Computed values

Formula; Space group; Case; Functional; Remark; Result; expt.
In3PAsSb; -; (100)-oriented film, approximately 9 Å in thickness, {100}-oriented in the parent tetragonal frame, nitrogen in place of the outermost arsenic; PBE; -; work function 4.7 eV; -
WHfMo2Se8; Pmm2, orthorhombic; -; SCAN; -; density of states within about 0.4 eV of the Fermi level 0.276 states/eV per atom; -
wurtzite boron monophosphide; -; (10-10) face, 8.3 Å slab; PBE; -; ionization energy 5.2 eV; -
AlSb (aluminium antimonide); -; (110)-oriented film, ~9 Å thick, outermost Sb replaced by P; r2SCAN; -; "mean distance to the nearest neighbour 2.446 Å; height between the outermost atoms 6.167 Å; distance from a replaced site to the nearest atom of the rest of the film 2.344 Å"; -
Ba2CaZr3O9; Amm2, orthorhombic; -; PBE; -; volume 15 Å³/atom; -
wurtzite MgO; P63mc; (10-10) surface, 8.6 Å film; LDA; -; ionization energy 5.8 eV; MgO (Fm-3m): ionisation energy 9.1 eV (UPS)
rocksalt titanium(III) nitride; Fm-3m, cubic; tungsten incorporated on the titanium sublattice (W_{Ti}), 1-in-16 replacement; LDA; -; density of states within about 0.4 eV of the Fermi level 0.423 states/eV per atom; -
Cu3Zn; R-3m, rhombohedral; (11-20) face, 5.1 Å slab; LDA; -; work function 4.6 eV; -
Mg8SiGe3; Pm-3m, cubic; neutral vacancy on the magnesium sublattice (V_{Mg}), 24-site supercell, all Δμ = 0 relative to the elemental phases; r2SCAN+D3(BJ); doubtful; formation energy 2.1 eV; -
B2NP; P3m1; (11-20) surface, 5.8 Å film; optB88-vdW; -; ionization energy 5.5 eV; -
TaWMoP3; P3m1; neutral Mo vacancy, 24-atom cell, from the pure elements; LDA; -; formation energy 2.5 eV; -
Ga2AlP2Sb; Imm2, orthorhombic; lead incorporated on the gallium sublattice (Pb_{Ga}) (next to 2 P and 2 Sb), -2.25% biaxial strain in the (001) plane ({001} in the parent tetragonal cell), 1/10 doping; PBEsol; doubtful; "net spin moment of the cell 0.464 μB; largest spin moment on one atom 0.035 μB"; -
TiWCr2C2; P4mm; -; MACE-MPA-0 (machine-learned potential); -; lowest optical phonon at the zone centre (negative if imaginary) 122.3 cm⁻¹; -
PdNi2; C2/c, monoclinic; (001) face, 10.5 Å slab; PBEsol; -; surface energy 1.9 J/m2; -
HfZrTiN3; P3m1, trigonal; (11-20) face, 6.3 Å slab; optB88-vdW; doubtful: it includes the strain energy of another functional's geometry; surface energy 3.0 J/m2; -
PdPb2; I4/mcm, tetragonal; (101) face, 11.3 Å slab; PET-MAD-S 1.6 (machine-learned potential); -; surface energy 0.6 J/m2; -